Calculated properties

Within r2SCAN, Ca2Y3Mg2 (space group Cmmm, #65) is found to have a Drude plasma energy ħΩ_p of 2.56 eV, a Fermi velocity v_F (rms) of 2.75 ×10⁵ m/s, a bulk resistivity × electron mean free path of 22.2 ×10⁻¹⁶ Ω m², a minimum unscreened plasma frequency of 1.56 eV, a max. plasma freq. of 3.09 eV and a product of bulk resistivity and mean free path (ρ_0λ) along the optimal axis of 16.1 ×10⁻¹⁶ Ω m².
Within r2SCAN, Sc3Pd12In (space group P4/mmm, #123) is found to have a mean imaginary dielectric constant ε₂ due to interband transitions at wavelengths of 800 to 2500 nm of 21.
Within r2SCAN, LaPd4In2Ga (space group R-3m, #166) is found to have an interband contribution to ε_2 at 0.5 eV of 73, an interband contribution to ε_2 at 0.75 eV of 42, an interband contribution to ε_2 at 1 eV of 38, an interband contribution to ε_2 at 1.25 eV of 20, an interband contribution to ε_2 at 1.5 eV of 15 and an interband contribution to ε_2 at 2 eV of 7.2.
CsBiZn2Cl8 (space group R-3, #148) was studied in r2SCAN+rVV10 shifted to the HSE06 gap, where its long-wavelength refractive index equals 1.88, its ε_∞ equals 3.53, its refractive index n (λ = 589 nm) equals 1.93, its long-wavelength Δn equals 0.011, its birefringence (λ = 589 nm) equals 0.013 and its reciprocal dispersive power equals 25.
Ce6Mg23Sb (space group Fm-3m, #225) was studied in r2SCAN, where its Ce-5d N(E_F) per eV per Ce atom equals 1.44, its Ce-4f N(E_F) per eV per Ce atom equals 0.40, its Sb-5s N(E_F) per eV per Sb atom equals 0.011 and its Sb-5p N(E_F) per eV per Sb atom equals 0.070.
Within r2SCAN, beta-Bi2Ti4O11 is found to have an electron effective mass along the b axis of 0.73 m0, an electron effective mass at 10° from the c axis of 2.2 m0 and an electron effective mass m* along a direction tilted 10° from the reciprocal axis a* of 7.8 m0.
K2CrHf2S6 (space group C2/m) was studied in HSE06, where its calculated energy gap equals 1.49 eV.
Within r2SCAN, Sr2Ca2Pd15 (space group R-3m, #166) is found to have an avg. Bader vol. (Sr) of 18.2 Å3, an avg. Bader vol. (Ca) of 12.3 Å3 and an avg. Bader vol. (Pd) of 18.9 Å3.